First-principles data

r2SCAN+rVV10 gives Ba3Ta2S8 (R-3m) an avg. Bader charge (Ba) of 1.56 e, an avg. Bader charge (Ta) of 2.08 e and an avg. Bader charge (S) of -1.10 e. r2SCAN+U gives CuRuF7 (Imma) an avg. Bader charge (Cu) of 1.51 e, an avg. Bader charge (Ru) of 2.54 e and an avg. Bader charge (F) of -0.58 e. r2SCAN+rVV10 predicts that Se3 Te2 Tl2 (C2/m, #12) has an avg. Bader charge (Tl) of 0.55 e, an avg. Bader charge (Te) of 0.23 e and an avg. Bader charge (Se) of -0.52 e. DFT (r2SCAN) predicts that Hf2 Zr1 (I4/mmm, #139) has an avg. Bader charge (Hf) of -0.10 e and an avg. Bader charge (Zr) of 0.27 e. DFT (r2SCAN) gives ZrAs$_2$O$_7$ (zirconium pyroarsenate) (Pnnm, #58) an avg. Bader charge (Zr) of 2.83 e, an avg. Bader charge (As) of 2.99 e and an avg. Bader charge (O) of -1.26 e. DFT (r2SCAN) predicts that Al1 Fe1 Y4 (C2/m, #12) has an avg. Bader charge (Y) of 1.12 e, an avg. Bader charge (Fe) of -2.02 e and an avg. Bader charge (Al) of -2.44 e. r2SCAN+rVV10 gives C24H42Br2N2S2Si2 (P-1) an avg. Bader charge (N) of -1.24 e, an avg. Bader charge (H) of 0.00 e, an avg. Bader charge (Si) of 2.87 e, an avg. Bader charge (C) of -0.16 e, an avg. Bader charge (S) of 0.26 e and an avg. Bader charge (Br) of -0.02 e. DFT (r2SCAN) predicts that Cu1 Ga1 Mg1 Pt1 (F-43m, #216) has an avg. Bader charge (Mg) of 1.62 e, an avg. Bader charge (Pt) of -1.76 e, an avg. Bader charge (Cu) of -0.23 e and an avg. Bader charge (Ga) of 0.36 e.